First-principles data

r2SCAN+rVV10 predicts that a free-standing (-111) film of 6 cation layers cut from monoclinic (P21/c) HfO2 (bare, doped with 1 Si for Hf per 44 Å² cell, dopants in the middle layers) (remark: not checked against measurements) has a mean Si ECoN of 5.2, an average Si bond length of 1.809 Å, a mean net atomic charge of Si from Bader analysis of 3.21 e and a mean Δ(bond vector) far from dopants of 0.07 Å.